1. (20-1)-oriented monoclinic Al1 B7 F56 Sn16 surface in Cm: r2SCAN+rVV10 surface energy σ 0.2 J/m²
2. SrCo2Ga3 in Cmcm, (100) surface: RPBE (remark: relaxed again to a c axis 7% longer than its try's) N adsorption energy (RPBE) -0.09 eV